DFT results

According to PBEsol, Zr3C2N (space group P-3m1) has a softest optical mode frequency at q = 0 (negative if unstable) of 143.7 cm⁻¹.
According to PBEsol, Cu incorporated on the Ti sublattice (CuTi) in Pd2 Ti1 (space group I4/mmm, #139) (1-in-9 replacement) has a substitution energy E_sub of 1.67 eV.
At the PBEsol level, CoNi3Pt4 (space group P1) shows an average volume per atom of 12.9 Å³ per atom.
At the rev-vdW-DF2 level, In incorporated on the Bi sublattice (InBi) in Bi1 Ni1 Te1 (space group P3m1, #156) (1-in-9 replacement) shows a substitution energy E_sub of 0.03 eV.
At the r²SCAN level, Ca3 Pd2(101) surface (space group P4/mbm, #127) (14.5 Å thick) shows an electron work function of 2.92 eV.
According to LDA, C incorporated on the N sublattice (CN) (next to 2 In and 4 Sc) in In1 N4 Sc3 (space group I4/mmm, #139) (C doping level: 12.5%) has a calculated electronic gap between occupied and empty levels of 0.000 eV.
According to r²SCAN, Mn incorporated on the Ge sublattice (MnGe) in chalcopyrite MgGeP2 (1-in-8 replacement) has an a-axis length of 5.771 Å, a c of 10.57 Å, an average bond length at the dopant site (4 nearest neighbors) of 2.300 Å and a per-atom volume change ΔV/V0 of -0.279 %.
At the r²SCAN level, Sr3TiRuO7 (space group I4mm) shows an a-axis length of 3.906 Å and a c of 20.44 Å.
At the r²SCAN level, a neutral Ca vacancy (VCa) in johachidolite CaAlB3O7 (periodic cell with 48 atoms) shows a total spin moment ms of the cell of 2 Bohr magnetons and a maximum site-projected spin moment of 0.188 Bohr magnetons.
According to r²SCAN, Co1 Fe1 Hf1 Si2(100) surface (space group I-4m2, #119) (5.6 Å thick) has a N(E) within ~0.2 eV of EF of 0.639 states/eV per atom.
At the PET-OMAD-S (machine-learned potential) level, Cu4 Pd4 Pt1 (space group I4/mmm, #139) shows a formation energy from the elements of -0.08 eV per atom.
At the r²SCAN level, Se incorporated on the O sublattice (SeO) in lithium niobite (LiNbO2) (Se doping level: 6.25%) shows a calculated largest energy gap near the Fermi level of 1.656 eV and a calculated electronic gap between occupied and empty levels of 1.656 eV.